Computed values

Calculations on TiZrHfN3 [P-6m2] with HISS yield a density of states within about 0.4 eV of the Fermi level of 0.201 states/eV per atom.
Calculations on Zn3VNb2Ti6 [Cmmm] (biaxially strained by +1.2% in the (001) plane) with r2SCAN+SOC yield a density of states within about 0.4 eV of the Fermi level of 1.269 states/eV per atom, an energy relative to the unstrained cell of 2.174 meV/atom and a mean in-plane stress, positive in tension of 1.627 GPa.
With WC, we obtain for BiPt4Mn4Sb3 [P-43m] a density of states within about 0.4 eV of the Fermi level of 0.300 states/eV per atom, a spin polarisation near the Fermi level of 64.12 % and a largest spin moment on one atom of 3.825 μB.
Calculations on CsCl-type IrY with PBEsol yield a density of states within about 0.4 eV of the Fermi level of 0.431 states/eV per atom, an elastic constant C11 of 129.1 GPa, an elastic constant C12 of 152.8 GPa and an elastic constant C44 of 60.75 GPa.
Calculations on GaZn3N4 [P-43m] with MS2 yield a density of states within about 0.4 eV of the Fermi level of 0.584 states/eV per atom.
Calculations on rock-salt InAs [Fm-3m] with r2SCAN yield a density of states within about 0.4 eV of the Fermi level of 0.499 states/eV per atom and a highest zone-centre vibration of the computed cell of 171.7 cm⁻¹.
Calculations on NbCo [P4/mmm] with SOGGA yield a density of states within about 0.4 eV of the Fermi level of 1.097 states/eV per atom.
With optB86b-vdW, we obtain for Ga5InCa4Si2 [Imm2] a density of states within about 0.4 eV of the Fermi level of 0.379 states/eV per atom.